Simulation summary

We ran r²SCAN on TiNiAs2 (No. 62) and found that its real part of the relative permittivity at 633 nm is 4.5 and its imaginary part of the dielectric function at 633 nm is 19. We ran r²SCAN on Ba3Ir2Zn7 (No. 139) and found that its real part of the relative permittivity at 633 nm is 4.6 and its imaginary part of the dielectric function at 633 nm is 6.8. We ran r²SCAN on PdPtAuAl (No. 99) and found that its real part of the relative permittivity at 633 nm is -9.8 and its imaginary part of the dielectric function at 633 nm is 13. When Ni6Zn5In (No. 71) is calculated with r²SCAN, the real part of the relative permittivity at 633 nm is -8.7 and the imaginary part of the dielectric function at 633 nm is 13. When Tl2PaSn2S6 (C2/m) is calculated with r2SCAN+rVV10, the real part of the relative permittivity at 633 nm is 8.9 and the imaginary part of the dielectric function at 633 nm is 4.7. When Mg3Pt12Sb (No. 123) is calculated with r²SCAN, the real part of the relative permittivity at 633 nm is -6.0 and the imaginary part of the dielectric function at 633 nm is 32. We ran r2SCAN+rVV10 on BaSr2GeO (No. 123) and found that its real part of the relative permittivity at 633 nm is 7.7 and its imaginary part of the dielectric function at 633 nm is 9.7. When Pt2Si3 (Pnma) is calculated with r²SCAN, the real part of the relative permittivity at 633 nm is 8.0 and the imaginary part of the dielectric function at 633 nm is 18. We ran r²SCAN on Y3AlSi3 (No. 63) and found that its real part of the relative permittivity at 633 nm is 3.9 and its imaginary part of the dielectric function at 633 nm is 19. We ran r²SCAN on Sr3Zn3Al2 (No. 63) and found that its real part of the relative permittivity at 633 nm is -5.1 and its imaginary part of the dielectric function at 633 nm is 18. When LaZrNi2 (No. 123) is calculated with r²SCAN, the real part of the relative permittivity at 633 nm is -0.34 and the imaginary part of the dielectric function at 633 nm is 17. When Nb5S2 (No. 139) is calculated with r2SCAN+rVV10, the real part of the relative permittivity at 633 nm is -3.5 and the imaginary part of the dielectric function at 633 nm is 23.